r²SCAN run on ordered Ta2.5Nb0.5Sn [P-4m2] finished: electronic DOS at the Fermi energy = 1.16 per eV per atom
r²SCAN run on Rh2Hf [Cmmm] finished: electronic DOS at the Fermi energy = 0.58 per eV per atom
r²SCAN+rVV10 run on Ag3SnTe3 [R-3] finished: electronic DOS at the Fermi energy = 0.25 per eV per atom
r²SCAN run on In4Ag4Ba [P42/nmc] finished: electronic DOS at the Fermi energy = 0.41 per eV per atom